Calculations on K3Nb3O6(BO3)2 in P31m with DFT (PBE) yield a net moment of 0.00 μB/atom.
Calculations on GaLiSi2O6 in Pma2 with r2SCAN meta-GGA yield an energy of formation of -2.69 eV/atom.